Simulation summary

- Cd3Hg3Se2Te4 (space group Cm), uniaxial strain ε = -1.2% along [010]: r2SCAN meta-GGA (remark: without LO-TO splitting) highest phonon wavenumber at q = 0 (without LO–TO splitting) 174 cm⁻¹
- NaAuBaSe2 (space group P2/c): HSE06 hybrid DFT calculated VBM–CBM gap 2.9 eV
- YTeH (space group P-6m2): r2SCAN+rVV10 average volume per atom 19 A^3/atom
- HfZr2S2Se4 (space group P3m1), biaxial ε_∥ = +1.5%, (0001) plane: rVV10 E_strain 4.603 meV per atom, mean in-plane stress (negative in compression) 1.926 GPa